DFT results

Within rev-vdW-DF2, the reaction Ir(C2H4)2(acac)* → Ir(C2H4)2* + acac* on Ir(111) precovered with 5.6 CO per nm² (1.61 nm² cell, acac: acetylacetonate) (remark: this method missed its lab check on clean surfaces' barriers; DFT didn't follow the whole path) is found to have a forward activation barrier from the adsorbed reactant of 0.68 eV and an apparent activation barrier, referenced to the gas-phase reactant of -0.93 eV.
the reaction Rh(CH2CHCHCH2)(Cp)* → Rh(CH2CHCCH2)(Cp)* + H* on Rh(211) precovered with 7.3 CO per nm² (surface cell area 1.78 nm²) was studied in rev-vdW-DF2 (remark: this method missed its lab check on clean surfaces' barriers), where its forward activation barrier from the adsorbed reactant equals 0.82 eV and its apparent activation barrier, referenced to the gas-phase reactant equals -2.29 eV.